Simulation summary

When InAl3N4 (space group Amm2, #38) (-2.4% uniaxial deformation along [100]) is calculated with r²SCAN, the lattice constant a is 3.116 Å, the b is 6.406 Å, the lattice parameter c is 9.202 Å, the crystal density is 4.553 g/cm³, the average nearest-neighbor distance is 1.909 Å and the minimum distance from Al to its nearest neighbors is 1.849 Å.